Simulation summary

CuZnAuSiTe$_4$ (#82) by HSE06+D3 → theoretical band gap 1.36 eV